Computed values

In₃P₂As (112̄0) surface [#156], 4.3 Å thick film by PET-OMAD-S (machine-learned potential) => E_surf 0.54 J m⁻²
L11 CuNi (112̄0) surface, 6.2 Å thick film by r2SCAN (remark: doubtful: it includes the strain energy of another functional's geometry) => E_surf 2.17 J m⁻²